Computed values

We ran HISS + one-dimensional multiphonon theory with HSE06 coupling on the complex formed by a nitrogen dopant on an oxygen site and a missing oxygen atom in InGaZnO₄ (IGZO) (P2/m, #10) (cation-ordered cell, pair of O sites: 2 Ga + 2 Zn neighbours, average bond length 1.99 Å, and 2 Ga + 2 Zn neighbours, average bond length 2.03 Å, M = 1 μB at charge 0, M = 0 μB at charge -1) (remark: one charge is never the lowest (negative U); such values missed their lab check badly, and real capture can be far faster) and found that its direct multiphonon capture cross-section at 300 K (electron capture at charge 0) is 1.3e-14 cm².